Simulation summary

At the r2SCAN on r2SCAN+rVV10 geometries level, a surface Al atom (bonded to 3 O, and to O of the adsorbate; 0.3 Å above the adsorbate-free surface's top heavy atom) beside intact adsorbed H2O on bare α-Al2O3(0001) (coverage 0.73 per nm²) shows an Al Bader charge (ground state) of 2.48 e and a Bader atomic charge q(Al) in the core-hole final state, hole charge counted of 2.97 e.
At the DFT (r2SCAN) level, Ga on Al's site next to interstitial H in wurtzite AlN (P63mc) (charge +1) shows a Bader atomic charge at a single Al site (distance to defect centre: 5.1 Å) of 2.41 e.